Calculations on the perfect dislocation with an angle of 60° between Burgers vector and line direction in GaSb (F4̄3m) (Burgers vector 1/2⟨110⟩, line along ⟨110⟩, glide plane (111), core structure: glide set, with a 5/7 ring and a single period, dipole array with cores 21 Å apart) with DFT (r2SCAN) (remark: not checked against measurements) yield a shortest Ga-Sb bond length at the Ga core of 2.58 angstrom, a longest Ga–Sb bond length in the Ga dislocation core of 2.84 angstrom and a d(Ga-Ga) at the Ga core of 2.43 angstrom.